First-principles data

| Compound | System | Theory | Remark | O 1s binding energy relative to the average for oxygen in the defect-free film [eV] |
|---|---|---|---|---|
| a-InGaZnO4 at a low density of 5.24 g/cm³ | O atom (neighbours Ga at 1.86 Å (which has 4 O), Ga at 1.86 Å (4 O), In at 2.17 Å (5 O)), quenched sample no. 3, free of defects | r2SCAN ΔSCF | not checked against measurements; a learned potential made the glass | 0.07 |